Computed values

HfZrS2Se2 (P-3m1), +1% biaxial strain in the (0001) plane
functional: PBE+D3(BJ)
unit-cell edge length a: 3.704 Å
c: 11.77 Å
ρ: 5.840 g/cc
mean nearest-neighbor separation: 2.619 Å
distance from sulfur to the closest atom in its first coordination shell: 2.559 Å
longest S bond length in the first coordination shell: 2.559 Å

rhombohedral Ag3AsO3 (R3c), (0001) biaxial strain, ε = +1%
functional: DFT-PBEsol
unit-cell edge length a: 8.084 Å
c: 10.30 Å
ρ: 7.629 g/cc
mean nearest-neighbor separation: 1.977 Å
distance from silver to the closest atom in its first coordination shell: 2.236 Å
longest Ag bond length in the first coordination shell: 2.541 Å

monoclinic Sn2Ni3Ag2 (C2/m), uniaxial strain ∥ [010]: -1.5%
functional: DFT-PBE
unit-cell edge length a: 12.10 Å
b-axis length: 3.996 Å
c: 5.417 Å
ρ: 8.497 g/cc
mean nearest-neighbor separation: 2.597 Å
distance from silver to the closest atom in its first coordination shell: 2.664 Å

Co3Ag2Cu (P3m1), +0.8% biaxial strain in the (0001) plane
functional: DFT-PBE
unit-cell edge length a: 2.694 Å
c: 26.05 Å
ρ: 9.253 g/cc
mean nearest-neighbor separation: 2.566 Å
distance from silver to the closest atom in its first coordination shell: 2.694 Å
longest Ag bond length in the first coordination shell: 2.797 Å